Calculated properties

Within HSE06 on r2SCAN geometries, a Zn atom (bonded to 4 O; 3.57 Å from the defect) at an O vacancy holding one H (charge -1; as H on metal; the missing O was bonded to 1 In, 1 Ga and 2 Zn; nearest metals Zn at 1.9 Å, Ga at 1.9 Å, In at 2.2 Å, Zn at 2.3 Å and Zn at 3.4 Å) in a-In–Ga–Zn–O with cation ratio In:Ga:Zn = 5:1:6 (remark: such values missed their lab check; a learned potential made the glass; it may ionize in a larger cell; metals trap two of the electrons, and in HSE06 such forms are almost never as stable as charge +1) is found to have a C_Q(⁶⁷Zn) of 20.9 MHz.
Within HSE06 on r2SCAN geometries, a Zn atom (bonded to 3 O; 3.20 Å from the defect) at interstitial H (charge -1; as H on metal; nearest metals In at 1.8 Å, Zn at 2.0 Å, Zn at 2.5 Å, Ga at 3.2 Å and Zn at 3.2 Å) in melt-quenched amorphous InGaZnO4 (quench rate 270 K/ps) (remark: such values missed their lab check; a learned potential made the glass; usually not the lowest form at this charge; includes a lasting rearrangement of the glass) is found to have a C_Q(⁶⁷Zn) of 47.5 MHz.
A Zn atom (bonded to 4 O and 1 H; to 5 O without the defect; 1.77 Å from the defect) at an O vacancy holding one H (charge -1; as H on metal; the missing O was bonded to 4 Zn; nearest metals Zn at 1.9 Å, Zn at 2.1 Å, Zn at 2.1 Å, Zn at 2.8 Å and Zn at 3.0 Å) in a-In–Ga–Zn–O with cation ratio In:Ga:Zn = 1:1:4 was studied in HSE06 on r2SCAN geometries (remark: such values missed their lab check; a learned potential made the glass; it may ionize in a larger cell; metals trap two of the electrons, and in HSE06 such forms are almost never as stable as charge +1), where its C_Q(⁶⁷Zn) equals -14.1 MHz.
A Zn atom (bonded to 5 O at 2.04 to 2.17 Å) in a-InZnO (In:Zn = 1:3) (quenched structure 3, no defects) was studied in DFT-r2SCAN (remark: such values missed their lab check; a learned potential made the glass), where its C_Q(⁶⁷Zn) equals 15.1 MHz and its ηQ equals 0.83.